Simulation summary

formula & symmetry & functional & plasma frequency [eV] & root-mean-square Fermi velocity [×10⁵ m/s] & figure of merit ρ0λ [×10⁻¹⁶ Ω m²] & smallest principal plasma frequency [eV] & largest principal plasma frequency [eV] & ρ × λ (best axis) [×10⁻¹⁶ Ω m²] \\
\hline
La8P4Se3 & C2/m & r2SCAN+rVV10 & 2.84 & 4.08 & 28.2 & 2.62 & 3.00 & 26.6 \\